## SiH3N(C(CH3)(NCH3))(CH3) adsorbed on Si-terminated MnP-type RhSi(011) (axes b < a < c)
rev-vdW-DF2 results
remark: this method missed its lab check; some starts fell apart, so it may be short-lived
adsorption energy (negative values indicate binding): -1.67 eV
formation energy relative to CH₄(g), NH₃(g), SiH₄(g) and H₂(g): 2.60 eV